| crystal | space group | theory | G-modulus [GPa] | modulus of elasticity in tension [GPa] | lateral contraction ratio ν | mass density [g/cm³] | bulk modulus [GPa] | A^U |
|---|---|---|---|---|---|---|---|---|
| Cr₂NiSrO₈ | R3̄, rhombohedral | r2SCAN+U | 36.3 | 91.2 | 0.26 | 4.26 | 61.1 | 0.63 |
| Al₃IrSc₂ | P6₃/mmc, hexagonal | r2SCAN meta-GGA | 94.4 | 228 | 0.21 | 5.90 | 129 | 0.10 |